Simulation summary

HSE06+D3 predicts that C12H12N2O2 (space group P-1) (at 3 GPa) has a calculated Eg (direct) of 0.805 eV.
LDA predicts that monoclinic SnS3 (space group P2_1/m, monoclinic) (at 1.5 GPa) has an average volume per atom of 21 Å³/atom.